Calculated properties

Ac4CoCl5 (space group Immm) by vdW-DF2 => N(E) within ~0.2 eV of E_F 0.414 states/eV per atom
Au3Pt (space group Pmmm), (110) facet, 7.0 Å thin film by EAM (force field) => surface energy γ 0.60 J m⁻²
Ta2SrBa3O9 (space group P-3m1), C_O defect (6-fold site), 3.7% C-doped by r2SCAN meta-GGA => net spin magnetisation per cell 2 μ_B
ZrHf4C5 (space group I4/mmm) by HSE12s => computed E_gap 0.00 eV
Pt4Ag3 (space group I4/mmm) by GGA-PBEsol => average volume per atom 15.6 Å³/atom
SnGa3Ni4Sr2 (space group C222), Hg_Ga defect (4-fold site), site fraction 1/9 by r2SCAN meta-GGA => N(E) within ~0.4 eV of E_F 0.569 states/eV per atom
MgLa2Y (space group I-4m2) by GGA-PBEsol => N(E) within ~0.2 eV of E_F 1.418 states/eV per atom, avg. Fermi velocity v_F 2.739 10⁵ m/s, Voigt–Reuss–Hill shear modulus 18.48 GPa, VRH-averaged elastic modulus E 47.04 GPa, elastic stiffness constant C11 47.49 GPa, elastic stiffness constant C12 31.98 GPa
CuAgCo2 (space group I4/mmm), Ni_Cu defect, site fraction 1/9 by GGA-PBEsol => N(E) within ~0.4 eV of E_F 1.148 states/eV per atom, spin polarization near the Fermi level -73.13 %, net spin magnetisation per cell 31.19 μ_B, maximum local spin moment 1.742 μ_B